Calculated properties

Task: estimate the DD-r2SCANH with spin-orbit coupling result for orthorhombic MgSnI4 [Imma, No. 74].
Answer: calculated band gap 3.27 eV

Q: What does HSE06+D3 give for W3SeS5 [Cm]?
A: The calculated band gap is 1.27 eV.

Task: estimate the an optimally tuned hybrid with spin-orbit coupling result for triclinic OsSi2P4 [P1, No. 1].
Answer: calculated band gap 1.13 eV

Task: estimate the r²SCAN result for monoclinic CaTi2Nb4N10 [P21/m, No. 11].
Answer: calculated band gap 0.90 eV

Q: What does HSE06 give for tetragonal Sr4YBiSe4 [I4/m, No. 87]?
A: The calculated band gap is 1.59 eV.

Q: What does r²SCAN give for orthorhombic GaAl4N5 [Cmc21, No. 36]?
A: The calculated band gap is 4.32 eV.

Q: What does HSE06 give for CaZnF4 [I41/a]?
A: The calculated band gap is 7.84 eV.

Q: What does HSE06 give for cubic Ca3CdO4 [Pm-3m, No. 221]?
A: The calculated band gap is 2.62 eV.

Task: estimate the HSE06 result for Hg4Be3SnTe8 [P-4].
Answer: calculated band gap 0.52 eV

Q: What does HSE06 give for AgInGe2O6 [C2/c]?
A: The calculated band gap is 2.89 eV.

Task: estimate the HSE06 result for Cs2Lu4MgTe8 [Pmma].
Answer: calculated band gap 1.68 eV

Task: estimate the HSE06 result for Ba3HfSnSe4S3 [P63].
Answer: calculated band gap 0.76 eV

Q: What does HSE06 give for TiSi6(BH4)4F24 [C2]?
A: The calculated band gap is 4.66 eV.

Task: estimate the HSE06 result for monoclinic Y7Cr8O24 [Pm, No. 6].
Answer: calculated band gap 0.46 eV

Task: estimate the r²SCAN result for cubic Ca4Sb6O19 [I23, No. 197].
Answer: calculated band gap 3.12 eV

Task: estimate the HSE06 result for tetragonal BaSi2S5 [I-42d, No. 122].
Answer: calculated band gap 3.91 eV